First-principles data

Compound & Space group & Theory & Remark & Formation energy per atom [eV per atom] \\
\hline
MoRu$_2$Si & P4/mmm & HSE06 & doubtful: it includes the strain energy of another functional's geometry & -0.47 \\
BaSr5Si2O10 & Fmm2 & r2SCAN & - & -3.18 \\
HfZr3O & Pm-3m & LDA & - & -1.32 \\
Pd2AlGa & P4/mmm & LDA & - & -0.75 \\